Relaxed structures from a DFT study of a neutral As atom on Si's site in H-covered 3C-SiC(001)-2×1

They can include metastable forms and reference structures, such as a clean host or a free molecule. Learned potentials proposed many of the starting structures, and made any amorphous part.

A slab (AsC112H32Si111, net moment 1 μB), relaxed in r2SCAN+rVV10 with the first 48 atoms held:
256
Lattice="12.311 0 0 0 12.311 0 0 0 30" pbc="T T F"
H 0.355 1.539 6
H 2.723 1.539 6
H 6.511 1.539 6
H 8.878 1.539 6
H 0.355 4.617 6
H 2.723 4.617 6
H 6.511 4.617 6
H 8.878 4.617 6
H 0.355 7.694 6
H 2.723 7.694 6
H 6.511 7.694 6
H 8.878 7.694 6
H 0.355 10.772 6
H 2.723 10.772 6
H 6.511 10.772 6
H 8.878 10.772 6
C 0.739 1.539 7.01
C 2.339 1.539 7.01
C 6.894 1.539 7.01
C 8.494 1.539 7.01
C 0.739 4.617 7.01
C 2.339 4.617 7.01
C 6.894 4.617 7.01
C 8.494 4.617 7.01
C 0.739 7.694 7.01
C 2.339 7.694 7.01
C 6.894 7.694 7.01
C 8.494 7.694 7.01
C 0.739 10.772 7.01
C 2.339 10.772 7.01
C 6.894 10.772 7.01
C 8.494 10.772 7.01
Si 0 0 7.913
Si 3.078 0 7.913
Si 6.156 0 7.913
Si 9.233 0 7.913
Si 0 3.078 7.913
Si 3.078 3.078 7.913
Si 6.156 3.078 7.913
Si 9.233 3.078 7.913
Si 0 6.156 7.913
Si 3.078 6.156 7.913
Si 6.156 6.156 7.913
Si 9.233 6.156 7.913
Si 0 9.233 7.913
Si 3.078 9.233 7.913
Si 6.156 9.233 7.913
Si 9.233 9.233 7.913
C 4.617 0 8.926
C 10.772 0 8.926
C 4.617 3.078 8.926
C 10.772 3.078 8.926
C 4.617 6.156 8.926
C 10.772 6.156 8.926
C 4.617 9.233 8.926
C 10.772 9.233 8.926
C 1.539 0 9.146
C 7.694 0 9.146
C 1.539 3.078 9.147
C 7.694 3.078 9.146
C 1.539 6.156 9.146
C 7.694 6.156 9.146
C 1.539 9.233 9.147
C 7.694 9.233 9.146
Si 4.617 1.54 10.098
Si 10.772 1.54 10.098
Si 4.617 4.616 10.098
Si 10.772 4.616 10.098
Si 4.617 7.695 10.098
Si 10.772 7.695 10.098
Si 4.617 10.772 10.098
Si 10.772 10.772 10.098
Si 1.539 1.538 10.155
Si 7.694 1.538 10.155
Si 1.539 4.617 10.155
Si 7.694 4.617 10.155
Si 1.539 7.694 10.155
Si 7.694 7.694 10.155
Si 1.539 10.773 10.155
Si 7.694 10.773 10.155
C 3.108 1.539 11.212
C 6.126 1.539 11.212
C 9.263 1.539 11.212
C 12.281 1.539 11.212
C 3.108 4.617 11.212
C 6.126 4.617 11.212
C 9.263 4.617 11.212
C 12.281 4.617 11.212
C 3.108 7.694 11.212
C 6.126 7.694 11.212
C 9.263 7.694 11.212
C 12.281 7.694 11.212
C 3.108 10.773 11.212
C 6.126 10.772 11.212
C 9.263 10.773 11.212
C 12.281 10.773 11.212
Si 3.099 0 12.297
Si 6.135 0 12.296
Si 9.254 0 12.296
Si 12.291 0 12.296
Si 3.099 3.077 12.296
Si 6.134 3.078 12.296
Si 9.255 3.077 12.295
Si 12.29 3.078 12.296
Si 3.098 6.156 12.296
Si 6.135 6.155 12.296
Si 9.254 6.156 12.296
Si 12.29 6.156 12.296
Si 3.099 9.234 12.296
Si 6.134 9.234 12.295
Si 9.255 9.234 12.295
Si 12.29 9.234 12.296
C 1.539 0 13.371
C 4.617 0 13.404
C 7.694 0 13.37
C 10.772 0 13.403
C 1.539 3.077 13.37
C 4.617 3.077 13.403
C 7.694 3.077 13.37
C 10.772 3.077 13.402
C 1.539 6.156 13.37
C 4.617 6.156 13.404
C 7.694 6.156 13.37
C 10.772 6.156 13.403
C 1.539 9.234 13.37
C 4.617 9.234 13.403
C 7.694 9.234 13.37
C 10.772 9.234 13.402
Si 1.539 1.538 14.466
Si 4.616 1.54 14.476
Si 7.694 1.537 14.465
Si 10.773 1.539 14.475
Si 1.538 4.617 14.464
Si 4.616 4.615 14.474
Si 7.694 4.617 14.463
Si 10.773 4.615 14.474
Si 1.539 7.694 14.464
Si 4.616 7.696 14.474
Si 7.694 7.694 14.463
Si 10.773 7.696 14.474
Si 1.539 10.773 14.466
Si 4.617 10.772 14.476
Si 7.694 10.774 14.465
Si 10.773 10.772 14.475
C 3.081 1.539 15.563
C 6.154 1.539 15.563
C 9.236 1.538 15.561
C 12.308 1.539 15.563
C 3.08 4.616 15.561
C 6.153 4.616 15.562
C 9.236 4.615 15.56
C 12.308 4.616 15.561
C 3.08 7.695 15.561
C 6.153 7.695 15.562
C 9.236 7.696 15.56
C 12.308 7.695 15.561
C 3.081 10.773 15.563
C 6.154 10.773 15.563
C 9.236 10.773 15.561
C 12.308 10.772 15.563
Si 3.087 0 16.644
Si 6.145 0 16.645
Si 9.245 0 16.643
Si 12.302 0 16.644
Si 3.087 3.077 16.642
Si 6.142 3.077 16.64
Si 9.249 3.075 16.638
Si 12.301 3.077 16.642
Si 3.082 6.156 16.638
Si 6.143 6.155 16.635
Si 9.248 6.156 16.633
Si 12.303 6.156 16.639
Si 3.087 9.234 16.642
Si 6.142 9.235 16.64
Si 9.249 9.236 16.638
Si 12.301 9.234 16.642
C 1.539 0 17.711
C 7.695 0 17.712
C 1.539 3.077 17.71
C 7.696 3.073 17.709
C 1.538 6.156 17.709
C 7.696 6.156 17.706
C 1.539 9.234 17.71
C 7.696 9.238 17.709
C 4.617 0 17.764
C 10.772 0 17.763
C 4.618 3.077 17.765
C 10.77 3.077 17.763
C 4.616 6.156 17.761
C 10.77 6.156 17.76
C 4.618 9.235 17.765
C 10.77 9.235 17.763
Si 7.709 4.612 18.743
Si 7.709 7.7 18.743
Si 1.538 1.537 18.773
Si 7.697 1.534 18.773
Si 1.536 4.617 18.768
Si 4.592 4.615 18.849
Si 1.536 7.694 18.768
Si 4.592 7.696 18.849
Si 1.538 10.774 18.773
Si 7.697 10.777 18.773
Si 4.611 1.537 18.867
Si 10.776 1.537 18.866
Si 10.784 4.613 18.853
Si 10.784 7.698 18.853
Si 4.611 10.775 18.867
Si 10.776 10.774 18.866
C 0.019 1.538 19.914
C 3.057 1.539 19.915
C 6.174 1.536 19.913
C 9.216 1.538 19.916
C 0.017 4.616 19.91
C 3.055 4.618 19.916
C 6.178 4.589 19.89
C 9.21 4.615 19.92
C 0.017 7.696 19.91
C 3.055 7.693 19.916
C 6.178 7.722 19.89
C 9.21 7.696 19.921
C 0.019 10.773 19.914
C 3.057 10.773 19.914
C 6.174 10.775 19.913
C 9.216 10.773 19.915
Si 0.348 0 20.948
Si 2.727 0 20.949
Si 8.887 0 20.95
Si 0.347 3.076 20.945
Si 2.726 3.075 20.946
Si 0.339 6.156 20.939
Si 2.72 6.156 20.942
Si 8.979 6.156 20.907
Si 0.347 9.235 20.945
Si 2.726 9.236 20.946
Si 6.506 0 20.95
Si 6.511 3.052 20.952
Si 8.89 3.064 20.953
As 6.534 6.156 20.955
Si 8.89 9.247 20.953
Si 6.511 9.259 20.952
H 5.784 3.115 22.248
H 11.943 3.083 22.248
H 3.45 6.155 22.245
H 5.648 6.156 22.176
H 11.899 6.155 22.226
H 5.784 9.196 22.248
H 11.943 9.227 22.248
H 3.443 0 22.252
H 5.789 -0.001 22.252
H 9.598 0 22.255
H 11.944 0 22.251
H 3.44 3.085 22.25
H 9.597 3.089 22.26
H 9.463 6.155 22.306
H 3.44 9.227 22.25
H 9.597 9.222 22.26

A slab (AsC112H32Si111, net moment 1 μB), relaxed in r2SCAN+rVV10 with the first 48 atoms held:
256
Lattice="12.311 0 0 0 12.311 0 0 0 30" pbc="T T F"
H 0.355 1.539 6
H 2.723 1.539 6
H 6.511 1.539 6
H 8.878 1.539 6
H 0.355 4.617 6
H 2.723 4.617 6
H 6.511 4.617 6
H 8.878 4.617 6
H 0.355 7.694 6
H 2.723 7.694 6
H 6.511 7.694 6
H 8.878 7.694 6
H 0.355 10.772 6
H 2.723 10.772 6
H 6.511 10.772 6
H 8.878 10.772 6
C 0.739 1.539 7.01
C 2.339 1.539 7.01
C 6.894 1.539 7.01
C 8.494 1.539 7.01
C 0.739 4.617 7.01
C 2.339 4.617 7.01
C 6.894 4.617 7.01
C 8.494 4.617 7.01
C 0.739 7.694 7.01
C 2.339 7.694 7.01
C 6.894 7.694 7.01
C 8.494 7.694 7.01
C 0.739 10.772 7.01
C 2.339 10.772 7.01
C 6.894 10.772 7.01
C 8.494 10.772 7.01
Si 0 0 7.913
Si 3.078 0 7.913
Si 6.156 0 7.913
Si 9.233 0 7.913
Si 0 3.078 7.913
Si 3.078 3.078 7.913
Si 6.156 3.078 7.913
Si 9.233 3.078 7.913
Si 0 6.156 7.913
Si 3.078 6.156 7.913
Si 6.156 6.156 7.913
Si 9.233 6.156 7.913
Si 0 9.233 7.913
Si 3.078 9.233 7.913
Si 6.156 9.233 7.913
Si 9.233 9.233 7.913
C 4.617 0 8.927
C 10.772 0 8.927
C 4.617 3.078 8.927
C 10.772 3.078 8.927
C 4.617 6.156 8.927
C 10.772 6.155 8.927
C 4.617 9.233 8.927
C 10.772 9.233 8.927
C 1.539 0 9.146
C 7.694 0 9.146
C 1.539 3.078 9.145
C 7.694 3.078 9.146
C 1.539 6.155 9.146
C 7.694 6.155 9.146
C 1.539 9.233 9.146
C 7.694 9.233 9.146
Si 4.617 1.538 10.098
Si 10.772 1.538 10.098
Si 4.617 4.617 10.098
Si 10.772 4.617 10.098
Si 4.617 7.694 10.098
Si 10.772 7.694 10.098
Si 4.616 10.773 10.098
Si 10.772 10.773 10.098
Si 1.539 1.539 10.155
Si 7.694 1.539 10.155
Si 1.539 4.616 10.155
Si 7.694 4.616 10.155
Si 1.539 7.695 10.155
Si 7.694 7.695 10.155
Si 1.539 10.772 10.155
Si 7.694 10.772 10.155
C 3.108 1.539 11.212
C 6.125 1.539 11.213
C 9.263 1.539 11.212
C 12.281 1.539 11.212
C 3.108 4.617 11.212
C 6.126 4.617 11.212
C 9.263 4.616 11.212
C 12.281 4.616 11.212
C 3.108 7.695 11.213
C 6.126 7.695 11.212
C 9.263 7.695 11.212
C 12.281 7.695 11.212
C 3.108 10.772 11.212
C 6.125 10.772 11.212
C 9.263 10.772 11.212
C 12.281 10.772 11.212
Si 3.099 0 12.296
Si 6.134 0 12.296
Si 9.255 -0.001 12.295
Si 12.289 -0.001 12.296
Si 3.098 3.078 12.295
Si 6.135 3.078 12.295
Si 9.255 3.077 12.295
Si 12.289 3.077 12.295
Si 3.099 6.156 12.295
Si 6.134 6.156 12.295
Si 9.256 6.156 12.295
Si 12.289 6.156 12.295
Si 3.098 9.233 12.296
Si 6.135 9.234 12.296
Si 9.254 9.233 12.296
Si 12.29 9.234 12.296
C 1.539 -0.001 13.371
C 4.617 0 13.404
C 7.694 -0.001 13.371
C 10.772 -0.001 13.403
C 1.539 3.077 13.37
C 4.617 3.078 13.405
C 7.694 3.077 13.37
C 10.772 3.077 13.404
C 1.539 6.156 13.371
C 4.617 6.156 13.404
C 7.694 6.156 13.371
C 10.772 6.156 13.403
C 1.539 9.234 13.371
C 4.616 9.233 13.405
C 7.694 9.234 13.371
C 10.772 9.233 13.404
Si 1.535 1.538 14.463
Si 4.616 1.537 14.474
Si 7.697 1.538 14.464
Si 10.772 1.537 14.475
Si 1.533 4.616 14.461
Si 4.617 4.618 14.472
Si 7.699 4.616 14.461
Si 10.772 4.618 14.474
Si 1.535 7.697 14.464
Si 4.616 7.694 14.474
Si 7.698 7.697 14.463
Si 10.772 7.694 14.476
Si 1.538 10.771 14.467
Si 4.616 10.773 14.477
Si 7.695 10.771 14.467
Si 10.772 10.773 14.477
C 3.08 1.536 15.562
C 6.152 1.536 15.562
C 9.236 1.538 15.562
C 12.308 1.538 15.562
C 3.079 4.617 15.562
C 6.153 4.617 15.562
C 9.236 4.617 15.562
C 12.308 4.617 15.562
C 3.081 7.697 15.563
C 6.152 7.697 15.562
C 9.236 7.695 15.562
C 12.308 7.695 15.562
C 3.08 10.772 15.564
C 6.153 10.772 15.564
C 9.236 10.772 15.563
C 12.308 10.772 15.563
Si 9.246 -0.001 16.645
Si 3.064 3.073 16.627
Si 6.169 3.074 16.627
Si 9.248 3.076 16.64
Si 12.296 3.076 16.64
Si 3.066 6.16 16.627
Si 6.167 6.16 16.627
Si 9.25 6.157 16.641
Si 12.294 6.157 16.64
Si 3.084 9.236 16.646
Si 6.148 9.237 16.646
Si 9.244 9.234 16.645
Si 12.3 9.235 16.645
Si 3.086 12.309 16.646
Si 6.146 12.308 16.646
Si 12.298 12.31 16.645
C 1.538 0 17.712
C 7.695 0 17.712
C 4.616 3.045 17.745
C 1.536 3.077 17.713
C 7.696 3.077 17.712
C 1.536 6.156 17.712
C 4.616 6.188 17.746
C 7.696 6.156 17.712
C 1.538 9.234 17.713
C 7.694 9.234 17.713
C 10.772 0 17.764
C 10.772 3.078 17.763
C 10.772 6.155 17.764
C 4.616 9.236 17.763
C 10.772 9.234 17.763
C 4.616 12.309 17.763
Si 1.534 1.535 18.775
Si 7.699 1.535 18.774
Si 1.51 4.616 18.763
Si 7.722 4.616 18.763
Si 1.534 7.699 18.774
Si 7.699 7.699 18.774
Si 1.536 10.772 18.776
Si 7.696 10.772 18.776
Si 4.616 1.509 18.884
Si 10.772 1.536 18.865
As 4.617 4.617 18.873
Si 10.772 4.617 18.863
Si 4.616 7.723 18.884
Si 10.772 7.696 18.866
Si 4.616 10.773 18.872
Si 10.771 10.772 18.868
C 0.018 1.539 19.915
C 3.056 1.538 19.917
C 6.177 1.538 19.917
C 9.214 1.539 19.916
C 0.016 4.617 19.918
C 3.019 4.617 19.94
C 6.213 4.616 19.941
C 9.216 4.616 19.917
C 0.018 7.695 19.916
C 3.056 7.695 19.917
C 6.177 7.696 19.917
C 9.214 7.695 19.916
C 0.018 10.772 19.916
C 3.058 10.772 19.915
C 6.175 10.772 19.916
C 9.214 10.772 19.916
Si 0.339 3.075 20.948
Si 8.894 3.074 20.947
Si 0.338 6.159 20.948
Si 8.894 6.159 20.947
Si 2.717 3.054 20.969
Si 6.516 3.054 20.97
Si 2.718 6.179 20.969
Si 6.516 6.18 20.969
Si 0.345 9.235 20.951
Si 2.725 9.239 20.953
Si 6.508 9.239 20.954
Si 8.888 9.235 20.95
Si 0.345 12.309 20.95
Si 2.725 12.306 20.953
Si 6.508 12.306 20.954
Si 8.888 12.309 20.951
H 3.441 0.002 22.255
H 5.792 0.001 22.255
H 9.597 0.002 22.256
H 11.947 0.005 22.256
H 3.451 3.078 22.26
H 5.782 3.077 22.261
H 9.596 3.081 22.256
H 11.947 3.083 22.257
H 3.45 6.156 22.261
H 5.786 6.156 22.262
H 9.594 6.152 22.257
H 11.948 6.153 22.257
H 3.442 9.231 22.255
H 5.789 9.233 22.255
H 9.599 9.231 22.256
H 11.945 9.23 22.255

A slab (AsC112H32Si111, net moment 1 μB), relaxed in r2SCAN+rVV10 with the first 48 atoms held:
256
Lattice="12.311 0 0 0 12.311 0 0 0 30" pbc="T T F"
H 0.355 1.539 6
H 2.723 1.539 6
H 6.511 1.539 6
H 8.878 1.539 6
H 0.355 4.617 6
H 2.723 4.617 6
H 6.511 4.617 6
H 8.878 4.617 6
H 0.355 7.694 6
H 2.723 7.694 6
H 6.511 7.694 6
H 8.878 7.694 6
H 0.355 10.772 6
H 2.723 10.772 6
H 6.511 10.772 6
H 8.878 10.772 6
C 0.739 1.539 7.01
C 2.339 1.539 7.01
C 6.894 1.539 7.01
C 8.494 1.539 7.01
C 0.739 4.617 7.01
C 2.339 4.617 7.01
C 6.894 4.617 7.01
C 8.494 4.617 7.01
C 0.739 7.694 7.01
C 2.339 7.694 7.01
C 6.894 7.694 7.01
C 8.494 7.694 7.01
C 0.739 10.772 7.01
C 2.339 10.772 7.01
C 6.894 10.772 7.01
C 8.494 10.772 7.01
Si 0 0 7.913
Si 3.078 0 7.913
Si 6.156 0 7.913
Si 9.233 0 7.913
Si 0 3.078 7.913
Si 3.078 3.078 7.913
Si 6.156 3.078 7.913
Si 9.233 3.078 7.913
Si 0 6.156 7.913
Si 3.078 6.156 7.913
Si 6.156 6.156 7.913
Si 9.233 6.156 7.913
Si 0 9.233 7.913
Si 3.078 9.233 7.913
Si 6.156 9.233 7.913
Si 9.233 9.233 7.913
C 4.617 0 8.927
C 10.772 0 8.927
C 4.617 3.078 8.927
C 10.772 3.078 8.927
C 4.617 6.156 8.927
C 10.772 6.155 8.927
C 4.617 9.233 8.927
C 10.772 9.233 8.927
C 1.539 0 9.146
C 7.694 0 9.146
C 1.539 3.078 9.145
C 7.694 3.078 9.146
C 1.539 6.155 9.146
C 7.694 6.155 9.146
C 1.539 9.233 9.145
C 7.695 9.233 9.145
Si 4.617 1.538 10.098
Si 10.772 1.538 10.098
Si 4.617 4.617 10.098
Si 10.772 4.617 10.098
Si 4.617 7.694 10.098
Si 10.772 7.694 10.098
Si 4.616 10.773 10.098
Si 10.772 10.773 10.098
Si 1.539 1.539 10.155
Si 7.694 1.539 10.155
Si 1.539 4.616 10.155
Si 7.694 4.616 10.155
Si 1.539 7.695 10.155
Si 7.694 7.695 10.155
Si 1.539 10.772 10.155
Si 7.694 10.772 10.155
C 3.108 1.539 11.212
C 6.126 1.539 11.213
C 9.263 1.539 11.212
C 12.281 1.539 11.212
C 3.108 4.617 11.212
C 6.126 4.617 11.212
C 9.263 4.617 11.212
C 12.281 4.616 11.212
C 3.108 7.695 11.212
C 6.126 7.695 11.212
C 9.263 7.695 11.212
C 12.281 7.695 11.212
C 3.108 10.772 11.212
C 6.125 10.772 11.212
C 9.263 10.772 11.212
C 12.281 10.772 11.212
Si 3.098 -0.001 12.296
Si 6.134 -0.001 12.296
Si 9.255 -0.001 12.296
Si 12.29 -0.001 12.296
Si 3.098 3.077 12.296
Si 6.134 3.077 12.295
Si 9.255 3.078 12.295
Si 12.291 3.077 12.296
Si 3.098 6.156 12.296
Si 6.133 6.156 12.295
Si 9.255 6.156 12.295
Si 12.291 6.156 12.295
Si 3.098 9.234 12.296
Si 6.134 9.234 12.296
Si 9.254 9.233 12.296
Si 12.291 9.234 12.296
C 1.539 0 13.371
C 4.617 -0.001 13.403
C 7.695 -0.001 13.371
C 10.772 -0.001 13.403
C 1.539 3.078 13.371
C 4.617 3.077 13.404
C 7.694 3.077 13.37
C 10.772 3.077 13.404
C 1.539 6.156 13.371
C 4.616 6.156 13.403
C 7.694 6.156 13.371
C 10.772 6.156 13.403
C 1.539 9.233 13.371
C 4.616 9.234 13.404
C 7.694 9.234 13.371
C 10.772 9.234 13.404
Si 1.539 1.539 14.466
Si 4.612 1.536 14.474
Si 7.694 1.538 14.462
Si 10.776 1.536 14.473
Si 1.539 4.616 14.464
Si 4.611 4.617 14.472
Si 7.694 4.616 14.461
Si 10.777 4.618 14.472
Si 1.539 7.696 14.466
Si 4.613 7.696 14.474
Si 7.694 7.697 14.462
Si 10.776 7.696 14.474
Si 1.539 10.771 14.468
Si 4.615 10.773 14.478
Si 7.694 10.772 14.467
Si 10.773 10.773 14.477
C 3.08 1.538 15.563
C 6.153 1.535 15.56
C 9.236 1.535 15.56
C 12.308 1.538 15.563
C 3.08 4.617 15.563
C 6.152 4.617 15.562
C 9.236 4.617 15.562
C 12.309 4.617 15.562
C 3.08 7.695 15.563
C 6.153 7.699 15.56
C 9.235 7.698 15.56
C 12.308 7.695 15.563
C 3.08 10.772 15.564
C 6.153 10.773 15.564
C 9.236 10.772 15.564
C 12.308 10.772 15.564
Si 3.087 -0.001 16.646
Si 12.301 -0.001 16.646
Si 3.082 3.077 16.642
Si 6.121 3.071 16.624
Si 9.267 3.071 16.624
Si 12.306 3.077 16.642
Si 3.084 6.157 16.642
Si 6.119 6.162 16.624
Si 9.269 6.162 16.624
Si 12.305 6.156 16.642
Si 3.086 9.234 16.646
Si 6.142 9.237 16.646
Si 9.246 9.236 16.646
Si 12.302 9.234 16.646
Si 6.14 12.308 16.646
Si 9.248 12.308 16.646
C 1.539 0 17.712
C 7.694 3.041 17.684
C 1.538 3.078 17.714
C 1.538 6.156 17.713
C 7.694 6.192 17.684
C 1.539 9.233 17.713
C 7.694 9.235 17.711
C 7.694 12.309 17.711
C 4.617 0 17.765
C 10.772 0 17.766
C 4.617 3.077 17.765
C 10.771 3.077 17.765
C 4.617 6.156 17.766
C 10.772 6.156 17.765
C 4.617 9.234 17.765
C 10.772 9.233 17.765
Si 1.539 1.537 18.775
Si 7.694 1.513 18.79
Si 1.538 4.616 18.774
As 7.694 4.615 18.764
Si 1.539 7.697 18.775
Si 7.694 7.721 18.79
Si 1.539 10.772 18.776
Si 7.694 10.772 18.778
Si 4.611 1.534 18.869
Si 10.778 1.534 18.869
Si 4.591 4.617 18.856
Si 10.797 4.617 18.856
Si 4.611 7.699 18.87
Si 10.778 7.699 18.869
Si 4.613 10.772 18.87
Si 10.775 10.772 18.87
C 0.02 1.539 19.916
C 3.057 1.539 19.916
C 6.173 1.538 19.92
C 9.216 1.538 19.92
C 0.02 4.617 19.92
C 3.057 4.617 19.919
C 6.149 4.617 19.948
C 9.239 4.617 19.947
C 0.02 7.695 19.916
C 3.057 7.695 19.916
C 6.173 7.696 19.92
C 9.215 7.695 19.92
C 0.02 10.772 19.916
C 3.058 10.772 19.916
C 6.174 10.772 19.916
C 9.214 10.772 19.916
Si 0.35 3.074 20.952
Si 2.727 3.074 20.951
Si 6.501 3.055 20.971
Si 8.887 3.055 20.971
Si 0.35 6.159 20.951
Si 2.728 6.159 20.951
Si 6.501 6.179 20.971
Si 8.887 6.178 20.971
Si 0.349 9.235 20.951
Si 2.728 9.235 20.951
Si 6.503 9.24 20.955
Si 8.886 9.24 20.955
Si 0.349 12.31 20.951
Si 2.728 12.31 20.951
Si 6.503 12.304 20.955
Si 8.886 12.304 20.955
H 3.442 0.002 22.254
H 5.791 0.003 22.259
H 9.598 0.003 22.259
H 11.947 0.003 22.255
H 3.444 3.076 22.253
H 5.782 3.095 22.268
H 9.607 3.094 22.268
H 11.945 3.078 22.254
H 5.784 6.14 22.269
H 9.604 6.139 22.269
H 3.442 6.156 22.254
H 11.945 6.157 22.254
H 3.443 9.231 22.254
H 5.788 9.231 22.258
H 9.599 9.23 22.258
H 11.946 9.232 22.254
